First-principles data

At the rev-vdW-DF2//r²SCAN+rVV10 level, the reaction [C11H19O2]* + Hf(NMe2)4 → NMe2* + [C11H19O2]Hf(NMe2)3 (Hf(NMe2)4 = tetrakis(dimethylamido)hafnium) at a full inhibitor layer of 2,2,6,6-tetramethyl-3,5-heptanedione (enol) (bound by Hthd + OH* → C11H19O2* + H2O; 1.4 per nm²) on amorphous SiO2 with 4.1 OH/nm² (1.45 nm² cell) (remark: not checked against measurements; a higher saddle may lie on the way; one patch of a glass that a learned potential made; the reference layer relaxed to a lower form; the slab has a lower form) shows a ΔETS (vs. separated reactants) of 2.54 eV and a transition-state energy relative to the adsorbed state of 3.31 eV. According to RPBE//r²SCAN+rVV10, the reaction O-H* + MoF6 → O-MoF5* + HF on TiN(111), with a full layer of O in the places of the next N, and H on one O in three (0.93 nm² cell) (remark: r2SCAN+rVV10 missed its lab check on barriers) has a ΔETS (vs. separated reactants) of 0.68 eV.